DFT results

triclinic Mg38GeO40 (space group P1, triclinic) | HSE06 hybrid DFT | magnetization M: 0.00 μ_B/atom
orthorhombic Zn3Ir4V (212) surface (space group Pmmn, orthorhombic) | r2SCAN meta-GGA | electron work function: 5.07 eV
orthorhombic Sn2MgO5 (space group Cmcm, orthorhombic) | HSE06 hybrid DFT | formation energy: -1.93 eV atom⁻¹
rhombohedral ReHfCsN4 (space group R-3m, rhombohedral) | HSE06 hybrid DFT | calculated minimum direct band gap: 3.16 eV
cubic MgLa2Ca2C9 (space group Pn-3m, cubic) | r2SCAN meta-GGA | formation energy: -0.21 eV atom⁻¹
rhombohedral Lu3Ba4NaH6O6 (space group R-3, rhombohedral) | r2SCAN meta-GGA | formation energy: -2.14 eV atom⁻¹
TlSbO3 (space group Fd-3m) | r2SCAN+rVV10 (remark: with spin-orbit coupling) | E_compound − E_competing phases: 51 meV/atom
monoclinic InCd2Mg5TlTe8 (space group P21/m, monoclinic) | r2SCAN meta-GGA | formation energy: -0.81 eV atom⁻¹
tetragonal ZnBeGe2As4 (112) surface (space group I-4, tetragonal) | r2SCAN meta-GGA (remark: may be polar) | surface energy γ: 0.92 J/m2
rhombohedral Ru6Ti5Sb3 (space group R3m, rhombohedral) | r2SCAN meta-GGA | cell volume per atom: 16.6 Å^3/atom
Y16Hf15Sb16 (space group I-42m), no spin | r2SCAN meta-GGA | cell volume per atom: 25.4 Å^3/atom
monoclinic PdMo2 (001) surface (space group C2/m, monoclinic), slab: large | r2SCAN meta-GGA | meta-GGA (r2SCAN) adsorption energy for *F: -0.10 eV